PbSi9 (C2); PBEsol; density 4.612 g/cc; average nearest-neighbor distance 2.506 Å; a-axis length 8.890 Å; b-axis lattice constant 6.989 Å; c-axis length 5.341 Å; ∠(a, c) of the conventional cell 93.51 deg
NiAg2 (Immm); PBEsol; density 10.47 g/cc; average nearest-neighbor distance 2.688 Å; a-axis length 2.769 Å; b-axis lattice constant 3.730 Å; c-axis length 8.423 Å; average Ag-site bond length (12 nearest neighbors) 2.744 Å
Sc3Al2BN6 (P3m1); PBE; density 3.289 g/cc; average nearest-neighbor distance 1.880 Å; a-axis length 3.263 Å; c-axis length 15.54 Å; average Sc-site bond length (4 nearest neighbors) 2.053 Å
Hg2Zn2SeTe3 (R3m); PBE; density 6.533 g/cc; average nearest-neighbor distance 2.688 Å; a-axis length 4.466 Å; c-axis length 43.88 Å; average Hg-site bond length (4 nearest neighbors) 2.775 Å
Mg2B (P4_2/mnm); PBE; density 1.867 g/cc; average nearest-neighbor distance 2.338 Å; a-axis length 5.784 Å; c-axis length 3.160 Å; average Mg-site bond length (3 nearest neighbors) 2.352 Å
Fe2IrPdNi4 (Pmmm); PBEsol; density 11.37 g/cc; average nearest-neighbor distance 2.488 Å; a-axis length 3.657 Å; b-axis lattice constant 3.710 Å; c-axis length 6.943 Å; average Ir-site bond length (12 nearest neighbors) 2.602 Å
NiAs-type manganese mononitride (P6_3/mmc); PBE (remark: not the ground state); density 6.807 g/cc; average nearest-neighbor distance 2.037 Å; a-axis length 2.799 Å; c-axis length 4.957 Å; average Mn-site bond length (6 nearest neighbors) 2.037 Å
CaZrAl8 (C2/m); r2SCAN; density 2.973 g/cc; average nearest-neighbor distance 2.727 Å; a-axis length 12.91 Å; b-axis lattice constant 4.512 Å; c-axis length 7.068 Å; ∠(a, c) of the conventional cell 109.6 deg
Au3Bi3In2Sn (P3m1); PBE; density 10.54 g/cc; average nearest-neighbor distance 2.931 Å; a-axis length 4.818 Å; c-axis length 12.27 Å; average Bi-site bond length (10 nearest neighbors) 3.320 Å
tin(IV) nitride (P31c); PBEsol; density 5.789 g/cc; average nearest-neighbor distance 2.030 Å; a-axis length 9.105 Å; c-axis length 6.588 Å; average Sn-site bond length (4 nearest neighbors) 2.041 Å [experimental value: Sn3N4 (γ, spinel, Fd-3m): density 7.42 g/cm³]
Na2TaNbO6 (R-3); PBE; density 5.694 g/cc; average nearest-neighbor distance 2.081 Å; a-axis length 5.538 Å; c-axis length 13.70 Å; average Na-site bond length (3 nearest neighbors) 2.438 Å
vanadia (P-1); PBE+D3(BJ); density 3.246 g/cc; average nearest-neighbor distance 1.673 Å; a-axis length 4.399 Å; b-axis lattice constant 6.558 Å; c-axis length 6.665 Å; shortest interatomic distance involving V 1.585 Å [experimental value: V2O5 (α, Pmmn): density 3.4 g/cm³]